The (100) surface of Cd4ZnS5 (space group Imm2) (8.1 Å film) was studied in Stillinger-Weber (force field), where its γ_surf equals 0.95 J/m^2.
a VN(110) slab (space group #109) (6.6 Å film) was studied in r2SCAN+rVV10, where its γ_surf equals 3.67 J/m^2.
Within hybrid DFT (HSE06), the (11-20) surface of Cr2SbTe6 (space group P-31m) (10.5 Å film) (remark: not the ground state; doubtful: it includes the strain energy of another functional's geometry) is found to have a γ_surf of 0.49 J/m^2.
a Mg2Cd3S4Se(11-20) slab (space group #160) (8.2 Å film) was studied in DFT (LDA) (remark: doubtful: it includes the strain energy of another functional's geometry), where its γ_surf equals 0.63 J/m^2.